Calculated properties

According to LAK on r²SCAN geometries, an In atom (with a share of the trapped electrons; neighbours O at 2.09, 2.12 and 2.21 Å; nearest metal Ga at 2.56 Å; 6.19 Å from the defect) at interstitial H (charge -1; as a hydroxyl; nearest metals Zn at 2.3 Å, Ga at 2.4 Å, Zn at 2.9 Å, In at 2.9 Å and Ga at 3.0 Å) in amorphous In-Ga-Zn oxide (In:Ga:Zn = 1:2:1) (remark: such values missed their lab check, which had only other elements; a learned potential made the glass; metals trap two of the electrons, and in HSE06 such forms are almost never as stable as charge +1; includes a lasting rearrangement of the glass) has a C_Q (e²qQ/h) of ¹¹⁵In of -401 MHz and a quadrupolar asymmetry parameter ηQ of 0.53.